GaNiPdSc [F-43m] | PBEsol | B_0: 146 GPa
MnWTa₂ [P4/mmm] | PBEsol | B_0: 258 GPa